First-principles data

## amorphous phase of InGaZnO4 (3 K/ps quench), O atom (bonded to 2 In and 2 Ga; 3.04 Å from the defect) at interstitial H (charge -1; as H on metal; nearest metals Ga at 1.6 Å, Zn at 1.8 Å, Zn at 2.5 Å, Ga at 2.6 Å and Zn at 2.7 Å)
r2SCAN results
remark: not checked against measurements; a learned potential made the glass; usually not the lowest form at this charge; without the cell's charged background, about 0.2 eV higher per unit of positive charge; with the core hole its sign may differ
initial-state contribution to the O 1s binding energy shift from the average over O atoms in the defect-free film: 0.17 eV
O 1s binding energy shift without final-state effects, relative to the same atom in the absence of the defect: 0.07 eV